- Sc2NiAl (P4/mmm): HSE06 (remark: doubtful: it includes the strain energy of another functional's geometry) E_f -0.51 eV atom⁻¹